DFT results

1. NiAl7 (space group I4/mmm): PBEsol isotropic shear modulus μ (Hill approximation) 54.75 GPa, E_VRH 139.0 GPa, C11 156.5 GPa, C12 85.78 GPa, C13 58.60 GPa, C33 184.0 GPa
2. tungsten chromium platinum phosphide WCr₂PtP (space group P4/mmm): r2SCAN mass density 10.52 g/cc, mean nearest-neighbour (NN) spacing 2.332 angstrom, cell parameter a 4.278 angstrom, c-axis length 4.433 angstrom, mean distance between the phosphorus site and the 6 closest atoms 2.165 angstrom